DFT results

Q: What does HSE06 give for a B antisite on the N site neighboring B-site Al in h-boron nitride [P63/mmc] (at the measured lattice, charge -1, spin 1/2, about Cs symmetry, nucleus: N with 3 B at 1.46 to 1.59 Å and 1 Al at 2.05 Å, 2.86 Å from the atom with the most spin)?
A: The p-orbital spin population in the atom's PAW sphere is 0.003 electrons.

Q: What does HSE06 give for Zr-site Ir in m-zirconium dioxide (charge -2, spin 1/2, about C1 symmetry, nucleus: O with 1 Ir at 1.99 Å and 3 Zr at 2.12 to 2.28 Å, 1.99 Å from the atom with the most spin) (remark: this charge is never the stable one)?
A: The p-orbital spin population in the atom's PAW sphere is 0.035 electrons.

Task: estimate the HSE06 result for Al-site Si neighboring O-site N in alpha-aluminum oxide (charge +1, spin 1/2, about C1 symmetry, nucleus: O with 4 Al at 1.85 to 2.03 Å, 2.72 Å from the atom with the most spin).
Answer: p-orbital spin population in the atom's PAW sphere 0.030 electrons

Q: What does HSE06 give for Ga-site Sn neighboring Ga-site Be in β-gallium(III) oxide (charge +1, spin 1/2, on the Ga site with 4 O at a mean 1.84 Å and the Ga site with 6 O at a mean 2.00 Å, about Cs symmetry, nucleus: O with 1 Be at 1.95 Å and 2 Ga at 2.10 Å, with the most spin)?
A: The p-orbital spin population in the atom's PAW sphere is 0.723 electrons.

Q: What does HSE06 give for Hf-site La neighboring O-site C in m-hafnia (charge -2, spin 1/2, on the O site with 4 Hf at a mean 2.20 Å, about C1 symmetry, nucleus: O with 2 Hf at 1.97 to 2.05 Å and 1 La at 2.27 Å, 4.43 Å from the atom with the most spin)?
A: The p-orbital spin population in the atom's PAW sphere is 0.010 electrons.